First-principles data

Formula & Symmetry & Method & Remark & Result \\
\hline
S2 Ta1 Te2 W1 & P3m1, No. 156 & r2SCAN+rVV10 & doubtful: the average over energy may be far from the value at the Fermi level itself, and can even change the other way & density of states within about 0.4 eV of the Fermi energy 0.473 states/eV per atom \\
Nb3 Ta2 W3 & Immm, No. 71 & PET-MAD-S 1.6 (machine-learned potential) & - & formation energy per atom -0.02 eV/atom \\